DFT results

## W3MoCr2 in P4/mmm, (110) surface, 6.5 Å film
hybrid DFT (HSE06) results
electron work function: 4.90 eV

## MoCu4 in I4/mmm, (110) surface, 5.4 Å film
DFT (LDA) results
electron work function: 4.51 eV

## orthorhombic Au3In(001) slab in Pmmn, #59, t_film = 15.4 Å
OFR2 results
electron work function: 4.60 eV

## CoPt, (001)-oriented film, ≈7 Å thick, Pt → Rh substitution at the outermost Pt sites
hybrid DFT (HSE06) results
electron work function: 4.50 eV